First-principles data

Task: estimate the PET-OMAD-S (machine-learned potential) result for BaCdSb₂ (barium cadmium antimonide) (P4/nmm, tetragonal).
Answer: formation energy -0.62 eV/atom

Q: What does DFT-PBEsol give for LaYMnRh2 (Pmmn) (2 + 2 superlattice)?
A: The formation energy is -0.47 eV/atom.